Compound & Symmetry & System & Functional & Remark & Result \\
\hline
bixbyite yttria & - & aluminum–nitrogen defect pair (Al_{Y}–N_{O}), charge 0, spin 1/2, on the Y site with 6 O at a mean 2.28 Å, about C1 symmetry, nucleus: O with 3 Y at 2.17 to 2.20 Å, 2.83 Å from the atom with the most spin & DD-PBE0 on HSE06 geometries & - & ¹⁷O isotropic hyperfine coupling constant -12.6 MHz; anisotropic ¹⁷O hyperfine coupling constant b (A∥ = a + 2b) -7.52 MHz; nuclear quadrupole coupling constant of ¹⁷O 0.77 MHz; spin density integrated over the atom's Voronoi cell 0.045 electrons \\
amorphous InGaZnO4 cooled from the melt at 270 K/ps & - & mean spectrum of 64 random O atoms, without defects, with a broadening of 1 eV, energy calibration based on the measured peak position of ZnO & r²SCAN with half a core hole & such values missed their lab check; a learned potential made the glass & oxygen K-edge photoabsorption onset (defined by σ reaching 0.25 Mb) 531.82 eV; O K-edge XAS centroid (528–548 eV) 538.77 eV; O K-edge NEXAFS peak energy (sole peak) 535.2 eV \\
luzonite Ga3AlAs4 & P-43m & Mg on Ga's site, an ordered alloy & DFT-r2SCAN & - & QTAIM charge of the Mg atom with the defect in the -1 charge state 1.59 e \\
gallium arsenide (GaAs) & - & vacancy–hydrogen defect pair (Vac_{As}–H_{i}), total magnetic moment 1 μB for q = -1 and 0 μB for q = -2 & HISS & one charge is never the lowest (negative U); the same atoms are lower as another defect; one vibration describes it poorly; from an extrapolated curve; such values missed their lab check & HR factor, q = -1, starting at the q = -2 geometry 55 \\
In-Ga-O in the amorphous phase (In:Ga at. ratio 3:1) & - & In atom (bonded to 6 O; 3.75 Å from the defect) at an O vacancy holding one H (charge -1; as H on metal; the missing O was bonded to 4 In; nearest metals In at 1.7 Å, In at 2.3 Å, In at 2.4 Å, In at 2.7 Å and In at 3.2 Å) & LAK on r²SCAN geometries & such values missed their lab check, which had only other elements; a learned potential made the glass; it may ionize in a larger cell; metals trap two of the electrons, and in HSE06 such forms are almost never as stable as charge +1 & quadrupole coupling constant C_Q of ¹¹⁵In 174 MHz \\
bixbyite lanthana & - & silicon-for-oxygen substitution & DD-RSH-CAM & an unsure finite-size correction & full width at half maximum of the emission band at 300 K for hole capture at charge +5 0.52 eV \\
In-Zn-O in the amorphous phase (In:Zn at. ratio 1:2) & - & O atom (bonded to 1 In and 3 Zn; 3.50 Å from the defect) at an O vacancy (charge +2; the missing O was bonded to 5 Zn; nearest metals Zn at 2.0 Å, Zn at 2.1 Å, Zn at 2.1 Å, Zn at 2.5 Å and Zn at 2.5 Å) & DFT-r2SCAN & such values missed their lab check; a learned potential made the glass; includes a lasting rearrangement of the glass & ¹⁷O quadrupolar coupling constant C_Q 1.82 MHz; electric field gradient asymmetry parameter 0.64 \\
In-Ga-O in the amorphous phase (In:Ga at. ratio 1:2) & - & O atom (bonded to 2 In and 2 Ga; 3.81 Å from the defect) at an O vacancy with two H 3.5 and 4.1 Å away (charge 0; as two H on metals; the missing O was bonded to 1 In and 2 Ga; the metals nearest to the vacant site are Ga at 2.0 Å, In at 2.0 Å, Ga at 2.3 Å, In at 3.0 Å and In at 3.5 Å) & HSE06 on r²SCAN geometries & such values missed their lab check; a learned potential made the glass & ¹⁷O quadrupolar coupling constant C_Q 0.97 MHz \\
Si0.5Ge0.5(100) (2×1), H-capped on every dimer atom, with 3.3 nm⁻² of extra O added & - & recoil ejection of O from the surface, one trajectory with 12.35 eV imparted along the outward normal to O lying 1.36 Å below the uppermost atom and held to the surface by 2 O-Si bonds, 1.22 nm² surface cell at 0 K & r²SCAN molecular dynamics & - & local magnetic moment in the atomic spheres of the O at 58.73 fs 1.31 μ_B; local magnetic moment in the atomic spheres of the O at 80.17 fs 1.42 μ_B \\
beta-gallium(III) oxide & - & lithium–silicon defect pair (Li_{Ga}–Si_{Ga}), charge -1, on the Ga site with 4 O at 1.84 to 1.87 Å and the Ga site with 6 O at 1.94 to 2.07 Å, atom: Li with 6 O at 2.00 to 2.25 Å, part of the defect & DFT-r2SCAN & - & net Bader charge on Li in the ground state 0.87 e \\
alpha-aluminum oxide & No. 167 & molybdenum interstitial defect, total magnetic moment 1 μB for q = -1 and 0 μB for q = -2 & DD-r²SCAN & one charge is never the lowest (negative U); such values missed their lab check & vertical transition energy for radiative electron capture, initial charge state -1 1.08 eV; vertical photoionisation energy for electron release from charge state -2 3.33 eV; vertical emission energy for radiative hole capture at charge state -2 6.82 eV; vertical photoionization energy for hole emission from charge state -1 9.06 eV \\
clean (001)-oriented monoclinic HfO2 surface & - & surface Hf atom (bonded to 6 O; 0.8 Å below the adsorbate-free surface's top heavy atom) beside intact adsorbed Si2H6, coverage 0.95 × 10¹⁴ cm⁻² & PBEsol ΔSCF on r²SCAN+rVV10 geometries & its lab check passed, but had no case like this; the surface is metastable, as it has a lower form; its calibration, in a metal, may not carry over; at best metastable, as a reacted form is lower; a bond of the surface opens; less sure for a transition metal in a compound & binding energy E_b of the hafnium 4f7/2 level with respect to the vacuum level of the surface without adsorbates (calibrated to one measured line) 21.85 eV \\
gaseous GeH2(GeH3) & - & name: (germyl)dihydridogermanium & G0W0@ωB97X-D3(BJ)//ωB97X-D3(BJ) & not checked against measurements & binding energy of the occupied level numbered 1 from the HOMO, degenerate sets counted once 8.3 eV; binding energy of the occupied level numbered 2 from the HOMO, degenerate sets counted once 10.6 eV; binding energy of the occupied level numbered 3 from the HOMO, degenerate sets counted once 10.9 eV; binding energy of the occupied level numbered 4 from the HOMO, degenerate sets counted once 12.0 eV; binding energy of the occupied level numbered 5 from the HOMO, degenerate sets counted once 12.4 eV; binding energy of the occupied level numbered 6 from the HOMO, degenerate sets counted once 12.8 eV \\
near-interface As dangling bond backed by Al, Ga and In (one each) in an Al2O3 on As-terminated In0.5Ga0.5As(001) stack & - & 1.1 Å into the In0.5Ga0.5As from interface 1, the upper As-terminated (001) face of In0.5Ga0.5As against Al2O3, total charge 0, reaction: As• + H2 → As-H + H & DFT-r2SCAN & one path at one site in one model; not checked against measurements & ΔE of reaction, isolated reactants to isolated products 1.83 eV \\
dissociation of adsorbed MoO2I2 into adsorbed MoO2I and I on Zn-precovered Mo(110) (14.3 Zn atoms per nm²) & - & cell cross-section 1.12 nm^2 & harmonic transition-state theory on rev-vdW-DF2 & this method missed its lab check on clean surfaces' barriers; may be too fast, as any rise to the separated fragments isn't counted & log10 of the probability of reaction per surface impingement from the gas at 300 °C 0.0 \\
gallium nitride (GaN) & - & fluorine–manganese defect pair (F_{N}–Mn_{Ga}), charge +2, spin 2, about Cs symmetry, nucleus: N with 1 Mn at 1.92 Å and 3 Ga at 1.97 to 1.98 Å, 1.92 Å from the atom with the most spin & DFT-HSE06 & - & ¹⁴N principal hyperfine coupling constant (smallest in magnitude) -1.37 MHz; ¹⁴N HFC principal value A_ii (second largest in magnitude) -1.65 MHz; largest-magnitude principal value of the ¹⁴N hyperfine tensor -6.43 MHz; core contribution to A_iso(¹⁴N) 1.23 MHz \\
(100) surface of TiN, initially bare, where 2.8 N per nm² are each replaced by 3 Cl & - & recoil ejection of Ti from the surface, outward normal recoil of Ti (1 Ti-N, 4 Ti-Cl surface bonds, depth 0.48 Å below the top atom), cell area 0.71 nm², 0 K & DFT-r2SCAN & not checked against measurements; the free atom's calculated spin isn't the real one's & single-point removal energy of neutral Ti with no geometry optimization 9.83 eV \\
surface reaction MoNI3(ads) + H(ads) → MoNI2(ads) + HI(ads) on Mo/N-terminated β-Mo2N(001) & - & - & harmonic transition-state theory on RPBE//rev-vdW-DF2 & the program warned about an electronic state; the barrier may be far too high, as the path may not begin at the reactant's lowest pose; the path's real top is probably higher; probably too high; only an estimate, as no saddle converged & log10 of the forward rate constant in site⁻¹ s⁻¹ at 200 °C and unit coverages -7.9; log10 of the forward rate constant in site⁻¹ s⁻¹ at 300 °C and unit coverages -4.1; log10 of the forward rate constant in site⁻¹ s⁻¹ at 400 °C and unit coverages -1.4; log10 of the reverse reaction rate per site in s⁻¹ at unit coverages and 300 °C 10.7 \\
amorphous Ga-Zn oxide (Ga:Zn = 1:5) & - & Zn atom (bonded to 4 O at 1.93 to 2.10 Å), defect-free, quenched sample 4 & r²SCAN with semicore states & such values missed their lab check; a learned potential made the glass & ⁶⁷Zn C_Q 12.4 MHz \\
silicon (Si) & - & gold–antimony defect pair (Au_{Si}–Sb_{Si}), charge 0, spin 1, about C3v symmetry, nucleus: Si with 4 Si at 2.34 to 2.36 Å, 5.85 Å from the atom with the most spin, mean of 3 alike & DFT-HSE06 & the ground state is unsure; the isotropic part lacks core polarization & isotropic ²⁹Si hyperfine parameter A_iso -6.14 MHz; A_dip(²⁹Si) (A∥ = A_iso + 2A_dip) -1.38 MHz \\
the aqueous equilibrium [Y(H3SiO4)(H2O)7]²⁺ + H3SiO4⁻ ⇌ [Y(H3SiO4)2(H2O)6]⁺ + H2O & - & ligand, in any protonation state: silicate & LC-ωPBE-D3(BJ)/SMD//B3LYP-D4 with no outer waters & the same calculation in ωB97M-V/SMD missed its lab check; the method's mean absolute error on like measurements is 10.4 log units & log10 of the stability constant at 25 °C 10.1 \\
elementary step CH3NH* → CH3N* + H* on the Al/Cu-terminated θ-CuAl2(101) surface & - & - & optB88-vdW//rev-vdW-DF2 & not checked against measurements & reaction energy with each species adsorbed separately -0.02 eV \\
amorphous phase of La2Si2O7 & - & reaction Si-O + H2 → Si-H + H-O of one molecule with one Si-O bond, one scissile bond of 1.64 Å chosen for a low-energy product, 4 O around the attacked Si, 1 Si and 2 La around the leaving O at 96° and 108° to the scissile bond & r²SCAN+rVV10 & barely checked against measurements; a learned potential made the glass; other bonds change too; probably about 0.2 eV too low, to judge by coupled cluster on molecules; the search is unsure in glasses with a metal; the highest of 3 saddles; a higher saddle may lie on the way & ΔE‡ (relative to the separated gas molecule and glass) 1.42 eV \\
silicon carbodiimide nitride (Si2CN4) & No. 41 & sulfur-for-nitrogen substitution, substitutional site 8b, coordination number 1 with C ligands, mean bond length at the site 1.21 Å & DFT-r2SCAN & - & d_NN(S–C) at q = -2 1.82 Å; displacement of S from the lattice site in charge state -2 0.43 Å \\